Simulation summary

At the DFT-LDA level, tetragonal Sc<sub>2</sub>PCl<sub>3</sub> (P4/mmm) (remark: doubtful) shows a density of states within about 0.4 eV of the Fermi level of 0.308 states/eV per atom.
At the r²SCAN+SOC level, substitutional Nb (Nb<sub>W</sub>) in tungsten (W) (1 in 32) shows a density of states within about 0.4 eV of the Fermi level of 0.380 states/eV per atom.
At the LAK level, trigonal SnSi<sub>4</sub>C<sub>3</sub>Ge<sub>2</sub> (P3m1) shows a density of states within about 0.4 eV of the Fermi level of 0.132 states/eV per atom.
At the GGA-PBEsol level, monoclinic hafnium titanium nitride HfTi<sub>4</sub>N<sub>5</sub> (C2/m) shows a density of states within about 0.4 eV of the Fermi level of 0.396 states/eV per atom.